Calculated properties

Compound; Symmetry; System; Method; Remark; Isotropic ²⁷Al hyperfine coupling a [MHz]; Axial ²⁷Al hyperfine coupling b (A∥ = a + 2b) [MHz]
wurtzite aluminum nitride; P63mc; Zr substituting for Al, charge 0, spin 1/2, about Cs symmetry, nucleus: Al with 4 N at 1.87 to 1.91 Å, 3.3 Å from the atom with the most spin; HSE06 hybrid DFT; the isotropic part lacks core polarization; 18.6; 1.54
alpha-aluminum oxide; R-3c; La–La defect pair (La_Al–La_Al), charge -1, spin 1/2, about C1 symmetry, nucleus: Al with 6 O at 1.79 to 2.08 Å, 2.98 Å from the atom with the most spin; r2SCAN on HSE06 geometries; the isotropic part lacks core polarization; 26.1; 3.25